crystal; symmetry; theory; enthalpy of formation [eV/atom]
Zr₄CoPd₄Sn₄; P4̄3m, No. 215; r2SCAN; -0.73
CsCl-type RhIn; -; r2SCAN; -0.51